## ReMn2CrTa2 in C2/m
BLYP results
DOS within ~0.2 eV of EF: 1.249 states/eV per atom
spin polarisation in the vicinity of the Fermi level: 6.19 %
largest local magnetic moment (spin contribution): 1.263 μB

## RhMnHf2 in P4/mmm, -0.8% axial strain in the [110] direction
SevenNet-l3i5 (machine-learned potential) results
remark: without LO-TO splitting
highest Γ-point phonon frequency: 193 cm⁻¹

## Hg3SSe2 in P3m1, under 8 GPa pressure
mBEEF results
V/N: 25.2 Å³ per atom

## YbNi2Si2 in I4/mmm, -0.75% biaxial strain in the (100) plane
DFT (PBEsol) results
DOS within ~0.2 eV of EF: 1.382 states/eV per atom
energy relative to the unstrained structure: 1.202 meV/atom
avg. in-plane stress (+ = tension): -1.816 GPa

## Al2PtNi in P4/mmm
GAM results
lowest zone-centre optic mode frequency (negative when imaginary): 121.7 cm⁻¹

## Hf2CSb in R-3m
DFT (PBEsol) results
Debye temperature from elastic constants: 264.8 K

## In3Sc2LaTe6 in Cm
HSE06 hybrid DFT results
calculated bandgap: 0.39 eV

## Hf2SSe2Te in P3m1
rev-vdW-DF2 results
heat of formation: -1.39 eV per atom

## SnAg2GeBr6 in R3
PET-MAD-S 1.6+D3(BJ) (machine-learned potential) results
remark: without LO-TO splitting
highest Γ-point phonon frequency: 197 cm⁻¹

## SrBa2S3 in Immm
DFT (PBEsol) results
lowest zone-centre optic mode frequency (negative when imaginary): 78.33 cm⁻¹

## Al2CuCo3 in P4mm
HSE06 hybrid DFT results
remark: doubtful: the cell isn't fully relaxed
DOS within ~0.4 eV of EF: 0.288 states/eV per atom
spin polarisation in the vicinity of the Fermi level: -27.66 %
largest local magnetic moment (spin contribution): 1.865 μB

## AlNaGe in F-43m
DFT (PBEsol) results
Hill-averaged Poisson ratio: 0.215
polycrystalline longitudinal elastic wave velocity vl: 5.366 km/s
S-wave velocity of the polycrystalline material: 3.234 km/s
Debye temperature from elastic constants: 386.3 K

## ZnAgNi2 in P4/mmm, under 6 GPa pressure
HSE06 hybrid DFT results
DOS within ~0.2 eV of EF: 0.184 states/eV per atom
average band velocity magnitude at EF: 8.613 10⁵ m/s

## CdHgZn2Te4 in P-42m
GW (G₀W₀@PBEsol) results
calculated lowest direct bandgap: 1.038 eV

## Mg3RbKGeP4 in P2, +1.2% axial strain in the [001] direction
PET-MAD-S 1.6+D3(BJ) (machine-learned potential) results
V/N: 24.6 Å³ per atom

## Si2CGe in P3m1, (0001)-plane biaxial strain: +2.4%
DFT (PBEsol) results
ab-plane electron-phonon resistivity at room temperature: 68.05 μΩ-cm
ρc (phonon-limited, 300 K): 197.3 μΩ-cm
electron-phonon interaction constant lambda: 0.767
electron mean free path at room temperature: 3.517 nm